Calculated properties

MgZn2O3 (space group Imm2) / PBEsol / volume: 12 Å³/atom
Ti5Nb2C3N4 (space group R3m) / GFN1-xTB (tight binding) / volume: 9 Å³/atom
magnesium peroxide (space group Pa-3) / RPBE / volume: 10 Å³/atom
InGa5P6 (space group P3m1) / PET-OMat-S (machine-learned potential) / shear modulus (Hill average): 43.78 GPa / Young's modulus (Hill average): 109.3 GPa / elastic constant C11: 133.7 GPa / elastic constant C12: 47.79 GPa / elastic constant C13: 31.90 GPa / elastic constant C33: 161.9 GPa
B13C2 (space group R-3m), at 8 GPa / PBEsol / density of states within about 0.4 eV of the Fermi level: 0.219 states/eV per atom
ordered Ga0.5Al0.5Sb0.75As0.25 (space group Fmm2) / r2SCAN+D3(BJ) / calculated band gap: 0.7 eV
MoLi7 (space group Fm-3m) / PET-OMat-S (machine-learned potential) (remark: without LO-TO splitting) / highest zone-center phonon frequency: 392 cm-1
BaSrTi2O6 (space group P4/mmm) / PBE / mean electron effective mass: 0.60 m_e